Calculated properties

Cu1 S3 Sn1 [R-3] by rVV10 => formation energy -0.31 eV per atom
Ag1 Au3 Mg2 Y2 [I4mm] by PET-MAD-S 1.6 (machine-learned potential) => formation energy -0.64 eV per atom
Ge1 Si1 Sn2 [P3m1] by r²SCAN+rVV10 (remark: doubtful: it includes the strain energy of another functional's geometry) => formation energy 0.14 eV per atom
Cd1 Mg1 Te5 Zn3 [R3m] by r2SCAN => formation energy -0.64 eV per atom
BaSn2 [P63/mmc] by TM => formation energy -0.64 eV per atom
MgGeZn2S2O2 [Pmm2] by r2SCAN => formation energy -1.21 eV per atom
Cu1 Li1 Mg1 S4 Sn1 [I-4] by r2SCAN => formation energy -0.99 eV per atom
Co1 Cu2 Ir1 Ni4 [I4/mmm] by HSE06 => formation energy -0.02 eV per atom